(101) face of α-cristobalite (SiO2) bearing 4.9 single silanols (≡Si–OH) per square nanometre, reaction O-Ti(OEt)3* + H2O → O-Ti(OH)(OEt)2* + EtOH (co-reactant's ligand exchange; following O-H* + Ti(OEt)4 → O-Ti(OEt)3* + EtOH; the grafted Ti is bonded to one O of the surface), computational cell spanning 1.63 nm^2; transition-state theory on HSE06-D3(BJ)//r2SCAN+rVV10 (remark: r2SCAN+rVV10 missed its lab check on barriers; the products lie above the transition state); log10 k for the surface reaction of the adsorbed reactant (k in s⁻¹, 400 °C): 10.3